Calculated properties

* Ba5Bi3 (space group P63/mcm): r2SCAN net magnetization 0.12 μB/atom
* LiFe2N2 (space group Cc): r2SCAN net magnetization 0.00 μB/atom